Calculated properties

1. Po2S3O (space group Pn-3m): PBEsol (remark: doubtful: the cell and its end members may not have kept one structure) formation energy referenced to the Fm-3m phases of PoO2 and PoS2 238.9 meV atom⁻¹